[DFT (r2SCAN)] rhombohedral Cu3TaTeS3 in R3m, rhombohedral: max. EO coefficient rij = 1.18 pm/V, largest EO figure of merit n³r = 20.2 pm/V, maximum electro-optic figure of merit n³r/ε (ε along the field) = 2.94 pm/V
[DFT (r2SCAN)] V3CP in Cmcm: pressure coefficient of the highest-frequency mode = 3.7 cm-1/GPa, Grüneisen parameter of the highest-frequency mode = 1.14, minimum mode Grüneisen parameter for frequencies at or above 50 cm-1 = 0.66, bulk modulus of elasticity = 233 GPa